Computed values

| Formula | Symmetry | Case | Theory | Remark | Result |
|---|---|---|---|---|---|
| α-aluminum oxide | - | complex formed by substitutional Zr on the Al site and substitutional N on the O site, charge +1, spin 1/2, about C1 symmetry, nucleus: O with 3 Al at 1.85 to 2.01 Å and 1 Zr at 1.97 Å, 4.07 Å from the atom with the most spin | DD-PBE0 on HSE06 geometries | - | ¹⁷O Fermi contact term -4.97 MHz; anisotropic ¹⁷O hyperfine coupling constant b (A∥ = a + 2b) -2.73 MHz; ¹⁷O C_Q 2.38 MHz; integrated spin magnetization in the atom's Voronoi volume 0.014 electrons |
| alpha-quartz SiO2 | P3221 | Al on Si's site next to S on O's site, charge +2, spin 1/2, about C1 symmetry, nucleus: O with 2 Si at 1.59 to 1.64 Å, 3.05 Å from the atom with the most spin | r2SCAN on HSE06 geometries | in a test radical the isotropic part was over 25% off the all-electron value | ¹⁷O Fermi contact term -8.71 MHz; anisotropic ¹⁷O hyperfine coupling constant b (A∥ = a + 2b) -2.38 MHz |
| tetragonal STO | I4/mcm | substitutional Ir on the Ti site, charge +1, spin 1, about C1 symmetry, nucleus: O with 1 Ir at 1.89 Å, 1 Ti at 2.11 Å and 3 Sr at 2.68 to 2.79 Å, 1.89 Å from the atom with the most spin | HSE06 | some of the distortion may be the host's own | ¹⁷O Fermi contact term -9.63 MHz; anisotropic ¹⁷O hyperfine coupling constant b (A∥ = a + 2b) 10.8 MHz; ¹⁷O C_Q -4.09 MHz; EFG asymmetry parameter η 0.02; integrated spin magnetization in the atom's Voronoi volume 0.257 electrons; PAW-sphere s spin population of the atom 0.004 electrons |
| HfO2 | Pca21 | Al on Hf's site next to interstitial H, charge -1, spin 1/2, about C1 symmetry, nucleus: O with 1 H at 0.98 Å, 1 Al at 1.95 Å and 2 Hf at 2.37 to 2.40 Å, 2.37 Å from the atom with the most spin | HSE06 | this charge is never the stable one; the electron may be partly the host's own | ¹⁷O Fermi contact term -38.4 MHz; anisotropic ¹⁷O hyperfine coupling constant b (A∥ = a + 2b) -1.10 MHz; ¹⁷O C_Q -4.88 MHz; EFG asymmetry parameter η 0.77; integrated spin magnetization in the atom's Voronoi volume 0.057 electrons; PAW-sphere s spin population of the atom 0.004 electrons |
| monoclinic zirconium dioxide | - | substitutional Pd on the Zr site, charge -3, spin 1/2, about C1 symmetry, nucleus: O with 2 Zr at 1.95 to 2.06 Å and 1 Pd at 2.09 Å, 2.09 Å from the atom with the most spin | PBEsol on HSE06 geometries | - | ¹⁷O Fermi contact term -43.4 MHz; anisotropic ¹⁷O hyperfine coupling constant b (A∥ = a + 2b) -7.30 MHz; ¹⁷O C_Q -2.23 MHz; integrated spin magnetization in the atom's Voronoi volume 0.051 electrons |
| MgO | Fm-3m | Sc on Mg's site next to a vacancy of Mg, charge +1, spin 1, about C2v symmetry, nucleus: O with 5 Mg at 2.12 to 2.23 Å, with the most spin, mean of 2 alike | DD-PBE0 on HSE06 geometries | HSE06, which gave the structure, may spread the hole too far | ¹⁷O Fermi contact term -26.0 MHz; anisotropic ¹⁷O hyperfine coupling constant b (A∥ = a + 2b) -61.2 MHz; ¹⁷O C_Q -15.6 MHz; integrated spin magnetization in the atom's Voronoi volume 0.834 electrons |
| rutile titanium dioxide | P4₂/mnm | complex formed by substitutional F on the O site and substitutional F on the O site, charge +1, spin 1/2, about C1 symmetry, nucleus: O with 3 Ti at 1.90 to 2.03 Å, 2.03 Å from the atom with the most spin | DD-PBE0 on HSE06 geometries | this charge is never the stable one | ¹⁷O Fermi contact term 4.91 MHz; anisotropic ¹⁷O hyperfine coupling constant b (A∥ = a + 2b) -1.91 MHz; ¹⁷O C_Q 1.25 MHz; integrated spin magnetization in the atom's Voronoi volume 0.011 electrons |
| wurtzite ZnO | P63mc | Cu on Zn's site next to interstitial Li, charge +1, spin 1/2, about C1 symmetry, nucleus: O with 4 Zn at 1.96 to 1.98 Å, 4.87 Å from the atom with the most spin | r2SCAN on HSE06 geometries | in a test radical the isotropic part was over 25% off the all-electron value | ¹⁷O Fermi contact term -2.01 MHz; anisotropic ¹⁷O hyperfine coupling constant b (A∥ = a + 2b) -1.34 MHz |
| hafnon (hafnium silicate) | - | complex formed by substitutional Y on the Hf site and substitutional P on the Si site, charge +1, spin 1/2, about Cs symmetry, nucleus: O with 1 Si at 1.60 Å and 2 Hf at 2.13 to 2.29 Å, 2.67 Å from the atom with the most spin, mean of 2 alike | PBEsol on HSE06 geometries | - | ¹⁷O Fermi contact term -1.37 MHz; anisotropic ¹⁷O hyperfine coupling constant b (A∥ = a + 2b) -8.58 MHz; integrated spin magnetization in the atom's Voronoi volume 0.054 electrons |
| ordered Hf₀.₅Zr₀.₅O₂ | Pc | complex formed by substitutional Al on the Hf site and substitutional Al on the Hf site, polar orthorhombic phase, Hf and Zr in alternate (001) planes, charge -1, spin 1/2, about C1 symmetry, nucleus: O with 1 Al at 2.03 Å, 1 Hf at 2.05 Å, 1 Zr at 2.18 Å and 1 O at 2.24 Å, 2.24 Å from the atom with the most spin | r2SCAN on HSE06 geometries | this charge is never the stable one; in a test radical the isotropic part was over 25% off the all-electron value | ¹⁷O Fermi contact term -72.7 MHz; anisotropic ¹⁷O hyperfine coupling constant b (A∥ = a + 2b) -41.4 MHz |
| c-indium(III) oxide | - | substitutional P on the O site, charge +2, spin 1/2, about C1 symmetry, nucleus: O with 4 In at 2.13 to 2.24 Å, 3.55 Å from the atom with the most spin | DD-PBE0 on HSE06 geometries | this charge is never the stable one | ¹⁷O Fermi contact term -10.8 MHz; anisotropic ¹⁷O hyperfine coupling constant b (A∥ = a + 2b) -5.09 MHz; ¹⁷O C_Q 1.62 MHz; integrated spin magnetization in the atom's Voronoi volume 0.033 electrons |
| hexagonal lanthana | - | complex formed by an O self-interstitial and substitutional Si on the La site, charge 0, spin 1/2, about C1 symmetry, nucleus: O with 1 Si at 1.65 Å and 3 La at 2.59 to 3.15 Å, part of the defect, 2.2 Å from the atom with the most spin | DD-PBE0 on HSE06 geometries | this charge is never the stable one | ¹⁷O Fermi contact term -67.3 MHz; anisotropic ¹⁷O hyperfine coupling constant b (A∥ = a + 2b) -66.7 MHz; ¹⁷O C_Q -5.82 MHz; integrated spin magnetization in the atom's Voronoi volume 0.405 electrons |
| α-quartz GeO2 | P3121 | Y on Ge's site, charge +2, spin 3/2, about C1 symmetry, nucleus: O with 2 Ge at 1.75 Å, 5.13 Å from the atom with the most spin | r2SCAN on HSE06 geometries | a lower, rearranged state exists; a state with opposed spins is lower; the ground state is unsure; in a test radical the isotropic part was over 25% off the all-electron value | ¹⁷O Fermi contact term -2.43 MHz; anisotropic ¹⁷O hyperfine coupling constant b (A∥ = a + 2b) -3.26 MHz |
| β-Ga2O3 | C2/m | Fe on Ga's site next to Mg on Ga's site, charge -1, spin 5/2, on the Ga site with 6 O at a mean 2.00 Å and the Ga site with 6 O at a mean 2.00 Å, about C1 symmetry, nucleus: O with 1 Ga at 1.81 Å, 1 Fe at 1.89 Å and 1 Mg at 2.04 Å, 1.89 Å from the atom with the most spin | PBEsol on HSE06 geometries | - | ¹⁷O Fermi contact term -13.8 MHz; anisotropic ¹⁷O hyperfine coupling constant b (A∥ = a + 2b) -1.70 MHz; ¹⁷O C_Q -3.73 MHz; integrated spin magnetization in the atom's Voronoi volume 0.238 electrons |